Within r²SCAN, BiInTe (No. 164) is found to have a bulk modulus of 18 GPa. Cu$_3$PSe$_2$S$_2$ (No. 31) was studied in HSE, where its calculated least direct gap equals 1.58 eV and its calculated band gap with spin-orbit coupling equals 1.56 eV.